First-principles data

| compound | method | log₁₀ of the lifetime τ in hours |
|---|---|---|
| copper alloyed with 0.088% zirconium and having 150 nm grains with Σ5(310) boundaries | PBE activation and segregation energies in a Korhonen-type stress, solute and void model | 6.40 |